Calculated properties

WGe2 (Pnma, #62) was studied in r2SCAN meta-GGA, where its superconducting temperature at other mu star (0.10) equals 0.00 K and its superconducting temperature at other mu star (0.16) equals 0.00 K.
Within r2SCAN meta-GGA, CrTa2B2 (P4/mbm, #127) is found to have a superconducting temperature at other mu star (0.10) of 0.00 K and a superconducting temperature at other mu star (0.16) of 0.00 K.
Within r2SCAN meta-GGA, Zr4BN (Imma, #74) is found to have a superconducting temperature at other mu star (0.10) of 0.00 K and a superconducting temperature at other mu star (0.16) of 0.00 K.
Ru (P6_3/mmc, #194) was studied in r2SCAN meta-GGA, where its superconducting temperature at other mu star (0.10) equals 12 K and its superconducting temperature at other mu star (0.16) equals 7.9 K.
Within r2SCAN meta-GGA, Pd2Zr4N (Fd-3m, #227) is found to have a superconducting temperature at other mu star (0.10) of 1.9 K and a superconducting temperature at other mu star (0.16) of 0.67 K.
NaCl-type SnAs was studied in r2SCAN meta-GGA, where its superconducting temperature at other mu star (0.10) equals 2.5 K and its superconducting temperature at other mu star (0.16) equals 0.92 K.
B1 ScP was studied in r2SCAN meta-GGA, where its superconducting temperature at other mu star (0.10) equals 0.00 K and its superconducting temperature at other mu star (0.16) equals 0.00 K.
Nb3Se4 (P63/m) was studied in r2SCAN meta-GGA, where its superconducting temperature at other mu star (0.10) equals 6.3 K and its superconducting temperature at other mu star (0.16) equals 3.3 K.
YbCuAl (P-62m) was studied in r2SCAN meta-GGA, where its superconducting temperature at other mu star (0.10) equals 0.00 K and its superconducting temperature at other mu star (0.16) equals 0.00 K.
AlTa4C3 MAX phase was studied in r2SCAN meta-GGA, where its superconducting temperature at other mu star (0.10) equals 4.2 K and its superconducting temperature at other mu star (0.16) equals 1.6 K.
Mg2TiRh5B2 (P4/mbm) was studied in r2SCAN meta-GGA, where its superconducting temperature at other mu star (0.10) equals 0.00 K and its superconducting temperature at other mu star (0.16) equals 0.00 K.
Within r2SCAN meta-GGA, GaHf2 (I4/mcm, #140) is found to have a superconducting temperature at other mu star (0.10) of 2.4 K and a superconducting temperature at other mu star (0.16) of 0.87 K.
Ti4SiN2 (Cmcm) was studied in r2SCAN meta-GGA, where its superconducting temperature at other mu star (0.10) equals 1.4 K and its superconducting temperature at other mu star (0.16) equals 0.19 K.
Within PBEsol with spin–orbit coupling, Cu3SbSe4 (I-42m) is found to have a superconducting temperature at other mu star (0.10) of 0.00 K and a superconducting temperature at other mu star (0.16) of 0.00 K.
B2 AuMg (Pm-3m, #221) was studied in PBEsol with spin–orbit coupling, where its superconducting temperature at other mu star (0.10) equals 0.43 K and its superconducting temperature at other mu star (0.16) equals 0.00 K.
Within r2SCAN meta-GGA, Ga12PdY4 (Im-3m, #229) is found to have a superconducting temperature at other mu star (0.10) of 0.00 K and a superconducting temperature at other mu star (0.16) of 0.00 K.
Within r2SCAN meta-GGA, Mg8LaCa3 (R3m, #160) is found to have a superconducting temperature at other mu star (0.10) of 0.00 K and a superconducting temperature at other mu star (0.16) of 0.00 K.
Within r2SCAN meta-GGA, Pd5Y3 (Cmcm, #63) is found to have a superconducting temperature at other mu star (0.10) of 0.00 K and a superconducting temperature at other mu star (0.16) of 0.00 K.
Within r2SCAN meta-GGA, Cu2LiP2 (I4/mmm, #139) is found to have a superconducting temperature at other mu star (0.10) of 0.00 K and a superconducting temperature at other mu star (0.16) of 0.00 K.
La2Ru5Ga9 (I4/mmm) was studied in r2SCAN meta-GGA, where its superconducting temperature at other mu star (0.10) equals 0.00 K and its superconducting temperature at other mu star (0.16) equals 0.00 K.
Within r2SCAN meta-GGA, GaMg23Y6 (Fm-3m, #225) is found to have a superconducting temperature at other mu star (0.10) of 0.00 K and a superconducting temperature at other mu star (0.16) of 0.00 K.
C15 YIr2 (Fd-3m) was studied in r2SCAN meta-GGA, where its superconducting temperature at other mu star (0.10) equals 0.20 K and its superconducting temperature at other mu star (0.16) equals 0.00 K.
Within r2SCAN meta-GGA, Zr3Si2 (P4/mbm, #127) is found to have a superconducting temperature at other mu star (0.10) of 1.1 K and a superconducting temperature at other mu star (0.16) of 0.17 K.
Within r2SCAN meta-GGA, GaMg (I4_1/a, #88) is found to have a superconducting temperature at other mu star (0.10) of 1.7 K and a superconducting temperature at other mu star (0.16) of 0.54 K.